Computed values

| compound | space group | system | method | result |
|---|---|---|---|---|
| Li8GeO6 | P63cm | - | HSE06 | theoretical band gap 5.5 eV |
| monoclinic Sn5Te6(10-1) surface | C2/m | - | r²SCAN | surface energy 0.2 J/m2 |
| monoclinic Hf2P2O12Se | Pc | - | HSE06 | theoretical band gap 5.6 eV |
| tetragonal MgCu2SiTe4 | I-42m | - | an optimally tuned hybrid (PBE-based, with a spin-orbit correction) | theoretical excess of the least direct gap over the band gap, by the optimally tuned hybrid 0.10 eV |
| cubic NiSc2 | Fd-3m | - | r²SCAN+rVV10 | bulk modulus 93 GPa |
| HfV2Ga4 | I4/mmm | - | r²SCAN | bulk modulus 129 GPa |
| YPt2Zn4 | I4/mmm | (321) surface | r²SCAN | surface energy 1.2 J/m2 |
| 2H-LiNbSe2 | P63/mmc | - | perturbation theory (r²SCAN) | electronic permittivity, as AMSET was given it 12.7 |